Calculated properties

When the reaction [C4H7O]* + MoO2Cl2 → Cl* + [C4H7O]MoO2Cl* at a full inhibitor layer of butanal (bound by butanal → C4H7O* + ½ H2; 6.1 per nm²), less one molecule per cell, on bare Co(0001) surface (10 Pa gas pressure, 1.47 nm² cell) is calculated with transition-state theory on r²SCAN+rVV10 (remark: not checked against measurements; from a constrained structure, not a true saddle; the reference layer relaxed to a lower form; the top may be a constrained point on the way into the layer; with estimated vibrations), the log10 of the prefactor of the reaction from the adsorbed state in s⁻¹ at 400 °C is 12.2 and the log10 of the rate constant from the adsorbed state in s⁻¹ at 400 °C is 8.7.
When the reaction [C6H5N]H* + Rh(acac)3 → [C6H5N]Rh(acac)2* + Hacac (Rh(acac)3 = tris(acetylacetonato)rhodium) at a full inhibitor layer of aniline (bound by aniline → C6H6N* + ½ H2; 1.9 per nm²) on bare Ru(0001) (1.57 nm² cell, gas at 10 Pa) is calculated with transition-state theory on rev-vdW-DF2//r²SCAN+rVV10 (remark: not checked against measurements; the top may be a constrained point on the way into the layer; with estimated vibrations), the log10 of the rate constant from the adsorbed state in s⁻¹ at 250 °C is -2.7.
When the reaction [C2H6N]* + RuCpEt(CO)2 → [C2H6N]Ru(C5H5)Et(CO)* + CO (RuCpEt(CO)2 = dicarbonyl(cyclopentadienyl)(ethyl)ruthenium) at a full inhibitor layer of bis(dimethylamino)dimethylsilane (bound by SiMe2(NMe2)2 → SiC4H12N* + C2H6N*; 1.1 per nm²) on TiN(100) (clean surface) (simulation cell cross-section 1.78 nm²) is calculated with rev-vdW-DF2//r²SCAN+rVV10 (remark: not checked against measurements), the ΔE, separated reactants → adsorbed products is 0.30 eV and the ΔE, separated reactants → separated products is 1.14 eV.
When MoCl5 adsorbed on a full inhibitor layer of trimethoxy(phenyl)silane (bound by SiPh(OMe)3 + H* → SiC8H11O2* + CH4O; 1.8 per nm²) on amorphous Al2O3 surface with an OH density of 7.2 nm⁻² (10 Pa gas pressure, 1.11 nm² cell) is calculated with transition-state theory on HSE06-D3(BJ)//r²SCAN+rVV10 (remark: not checked against measurements; one patch of a glass that a learned potential made; the slab has a lower form; with estimated vibrations), the log10 θ_eq of the intact molecule at 400 °C, neglecting reactions is -7.0.
When MoO2Cl2 adsorbed on a full inhibitor layer of benzoic acid (bound by PhCOOH → C7H5O2* + ½ H2; 2.0 per nm²) on bare Mo(110) (1.54 nm² cell, gas at 10 Pa) is calculated with transition-state theory on r²SCAN+rVV10 (remark: not checked against measurements; with estimated vibrations), the log10 θ_eq of the intact molecule at 400 °C, neglecting reactions is 0.0.
We ran transition-state theory on optB88-vdW//r²SCAN+rVV10 on the reaction SiH3(NiPr2) → SiH3* + NiPr2* (SiH3(NiPr2) = (diisopropylamino)silane) at a full inhibitor layer of butanethiol (bound by BuSH → C4H9S* + ½ H2; 6.1 per nm²), less one molecule per cell, on bare W(110) surface (10 Pa gas pressure, 1.48 nm² cell) (remark: not checked against measurements; from a constrained structure, not a true saddle; the final products' energy is unknown; the reference layer relaxed to a lower form; with estimated vibrations) and found that its log10 of the net rate per site in s⁻¹ at 150 °C, ignoring competing reactions is -47.5, its log10 of the net rate per site in s⁻¹ at 250 °C, ignoring competing reactions is -38.7 and its log10 of the net rate per site in s⁻¹ at 350 °C, ignoring competing reactions is -32.8.
We ran transition-state theory on r²SCAN+rVV10 on the reaction O-[C3H9Si]* + HfCl4 → O-HfCl3* + [C3H9Si]Cl at a full inhibitor layer of (dimethylamino)trimethylsilane (bound by SiMe3(NMe2) + H* → SiC3H9* + C2H7N; 3.4 per nm²) on amorphous TiO2 surface with an OH density of 4.1 nm⁻² (10 Pa gas pressure, 1.46 nm² cell) (remark: not checked against measurements; from a constrained structure, not a true saddle; includes a rearrangement of the surface; one patch of a glass that a learned potential made; the top may be a constrained point on the way into the layer; with estimated vibrations) and found that its base-10 logarithm of the reverse rate coefficient in s⁻¹ at 250 °C is 0.8.
We ran r²SCAN+rVV10 on the reaction O-H* + ZnEt2 → O-ZnEt* + C2H6 (ZnEt2 = diethylzinc) at a full inhibitor layer of aniline (bound by aniline + OH* → C6H6N* + H2O; 4.2 per nm²) on amorphous HfO2 surface with an OH density of 6.7 nm⁻² (simulation cell cross-section 1.19 nm²) (remark: not checked against measurements; one patch of a glass that a learned potential made) and found that its saddle-point energy relative to the isolated reactants is 0.67 eV, its activation energy from the adsorbed state is 1.30 eV, its change in transition-state energy due to the inhibitor (inhibited − uninhibited, most favorable site on each) is 1.13 eV, its ΔE, separated reactants → adsorbed products is -1.21 eV and its ΔE, separated reactants → separated products is -1.30 eV.
We ran transition-state theory on r²SCAN+rVV10 on the reaction Ru(EtCp)2 → C14H17Ru* + H* (by C-H scission; Ru(EtCp)2 = bis(ethylcyclopentadienyl)ruthenium) at a full inhibitor layer of thiophene (bound by thiophene → C4H3S* + ½ H2; 4.7 per nm²), less one molecule per cell, on bare Cu(111) surface (10 Pa gas pressure, 1.48 nm² cell) (remark: not checked against measurements; with estimated vibrations) and found that its Arrhenius parameter E_a for the rate constant from the adsorbed state at 250 °C is 1.69 eV, its log10 of the prefactor of the reaction from the adsorbed state in s⁻¹ at 250 °C is 13.9, its log10 of the rate constant from the adsorbed state in s⁻¹ at 250 °C is -2.4, its base-10 logarithm of the reverse rate coefficient in s⁻¹ at 250 °C is 4.7 and its log10 of the probability of reaction per gas-surface collision at 250 °C is -12.5.
When the reaction O-[C5H10F3Si]* + Ru(EtCp)2 → O-Ru(EtCp)* + [C5H10F3Si]EtCp (Ru(EtCp)2 = bis(ethylcyclopentadienyl)ruthenium) at a full inhibitor layer of (dimethylamino)dimethyl(3,3,3-trifluoropropyl)silane (bound by SiMe2(C2H4CF3)(NMe2) + H* → SiC5H10F3* + C2H7N; 2.1 per nm²) on amorphous SiO2 surface with an OH density of 4.1 nm⁻² (simulation cell cross-section 1.45 nm²) is calculated with optB88-vdW//r²SCAN+rVV10 (remark: not checked against measurements; a higher saddle may lie on the way; one patch of a glass that a learned potential made; the slab has a lower form), the saddle-point energy relative to the isolated reactants is 2.32 eV and the activation energy from the adsorbed state is 3.41 eV.
When the reaction Mo(CO)2(NO)* + H2 → Mo(CO)(NO)(H2)* + CO on β-Si3N4(0001) with 6.0 OH and 6.0 NH per nm², carrying the product of O-H* + Mo(MeCp)(CO)2(NO) → O-Mo(CO)2(NO)* + MeCpH (simulation cell cross-section 1.50 nm²) is calculated with optB88-vdW//r²SCAN+rVV10 (remark: not checked against measurements; a higher saddle may lie on the way; the precursor's own reaction is doubtful; the saddle may be that of another motion; the slab has a lower form), the activation energy from the adsorbed state is 1.33 eV and the saddle-point energy relative to the isolated reactants is 1.13 eV.
When HfCl4 adsorbed on a full inhibitor layer of ethanol (bound by EtOH + OH* → C2H5O* + H2O; 3.4 per nm²), less one molecule per cell, on amorphous MoO3, OH coverage 4.1 nm⁻² (native MoOx model) (simulation cell cross-section 1.46 nm²) is calculated with transition-state theory on ωB97M-V//r²SCAN+rVV10 (remark: not checked against measurements; one patch of a glass that a learned potential made; with estimated vibrations), the Arrhenius activation energy for molecular desorption (250 °C) is 1.37 eV, the lg(k_des/s⁻¹), molecular desorption, T = 150 °C is 1.5, the lg(k_des/s⁻¹), molecular desorption, T = 250 °C is 4.6 and the lg(k_des/s⁻¹), molecular desorption, T = 350 °C is 6.7.